Simulation summary

We ran r2SCAN+rVV10 on C12H14Cu3N16O6 [P-1] and found that its calculated VBM–CBM gap is 0.89 eV. We ran r²SCAN on AlIr2Sr2 [Immm] and found that its stiffness matrix element C44 is 24.9 GPa, its stiffness matrix element C55 is 38.4 GPa and its stiffness matrix element C66 is 49.5 GPa. We ran r²SCAN on Pd3Pt3Au2 [C2/m] and found that its free-carrier plasma frequency is 4.41 eV, its RMS Fermi velocity is 2.98 ×10⁵ m/s, its ρ0 × λ is 9.17 ×10⁻¹⁶ Ω m², its smallest principal plasma frequency is 4.23 eV, its maximum plasma energy ħω_p is 4.51 eV and its ρ × λ (best axis) is 8.65 ×10⁻¹⁶ Ω m². When BaTe2 [Pnma] is calculated with r2SCAN+rVV10, the electric field gradient Vzz at Ba is -2.33 ×10²¹ V/m², the EFG asymmetry (Ba) is 0.28, the magnitude of e²qQ/h at the Ba site is 13.3 MHz and the highest nuclear quadrupole resonance frequency of barium is 6.72 MHz.